DFT results

Calculations on intact adsorbed Ta(NMe2)5 on α-cristobalite SiO2(101) with 4.9 single silanols per nm² (coverage 0.61 per nm²) with r2SCAN on r2SCAN+rVV10 geometries (remark: at best metastable, as a reacted form is lower) yield a ΔE_vac relative to the adsorbate-free surface of -0.39 eV. Calculations on intact adsorbed RuCp2 on bare monoclinic HfO2(001) (coverage 0.95 per nm²) with r2SCAN on r2SCAN+rVV10 geometries (remark: the surface is metastable, as it has a lower form; a bond of the surface opens) yield a ΔE_vac relative to the adsorbate-free surface of -1.10 eV. Calculations on reacted acetic acid (split into C2H3O2 (on Ti) and H (on O)) on bare rutile TiO2(110) (coverage 0.87 per nm²) with r2SCAN on r2SCAN+rVV10 geometries (remark: other products may be lower) yield a ΔE_vac relative to the adsorbate-free surface of -0.93 eV.